Simulation summary

1. 2H-SiGe, biaxially strained by +2.4% in the (0001) plane: DFT (r2SCAN) strain-induced change in total energy 15.49 meV per atom, ⟨σ_∥⟩ (tension positive) 4.773 GPa
2. Ge3Si3N8 (R3): DFT-PBEsol lattice parameter a 9.376 Å, c 5.757 Å, calculated density 4.707 g/cm3, average nearest-neighbor distance 1.765 Å
3. zinc(II) oxide (P42/mnm): PET-MAD-S 1.6 (machine-learned potential) c44 32.94 GPa
4. Ir11Ni (P-6m2), under an applied pressure of 4 GPa: DFT (r2SCAN) V/N 13.9 Å³ per atom
5. Pb2ZrTiO6 (P4/mmm): DFT-PBE E_form -2.35 eV/atom
6. Pb2NbSnO6 (I4/m): DFT (r2SCAN) (remark: doubtful: two programs disagree under PBEsol) lattice parameter a 5.732 Å, c 8.309 Å, average Pb-site bond length (12 nearest neighbors) 2.899 Å
7. CaPb3 (Pm-3m): DFT (LDA) E_form -0.40 eV/atom
8. AgScO2 (R-3m): DFT (LDA) lowest zone-center optical phonon frequency (negative if imaginary) -53.41 cm⁻¹
9. B2 RuGa (Pm-3m): LAK electronic density of states near the Fermi level (within about 0.2 eV) 0.897 states/eV per atom, avg. Fermi velocity v_F 4.784 10⁵ m/s
10. FeRhNi2 (P3m1): DFT-PBEsol (remark: doubtful: it includes the strain energy of another functional's geometry) E_form 0.09 eV/atom
11. Ta3VC2N2 (P3m1): DFT (r2SCAN) (remark: doubtful: it includes the strain energy of another functional's geometry) E_form -0.79 eV/atom
12. Sb2S3, sheet, on the lattice of Sb2Se3: DFT-PBE m_h* (harmonic average over directions) 3.700 m_0